Calculated properties

At the r²SCAN+U level, Ca6MnAl(BO3)6 (P-1) shows a formation enthalpy of -3.04 eV/atom.

According to r²SCAN+rVV10, pašavaite (Pd3Pb2Te2) has a formation enthalpy of -0.40 eV/atom.

According to r²SCAN, La2Cu15Al2 (R-3m) has a formation enthalpy of -0.14 eV/atom.

According to HSE, Bi2Mg4O9 (P-3c1) has a formation enthalpy of -1.85 eV/atom.